Calculated properties

Crystal  Space group  System  Functional  Remark  Defect formation energy relative to the lowest-energy S site at the Ti-rich limit where a native defect becomes spontaneous [eV]  Defect formation energy relative to the lowest-energy S site at the Si-rich limit where a native defect becomes spontaneous [eV]  Relative formation energy of S (most stable site = 0) at chemical potentials midway between the two limits [eV]
titanium silicide (TiSi$_{2}$)  Fddd  added S atom, having taken the site of one Si, which it pushed off, with a the shortest axis and c the longest  PBEsol  not checked against measurements; a lower pair with a displaced host atom isn't counted  3.40  1.64  2.52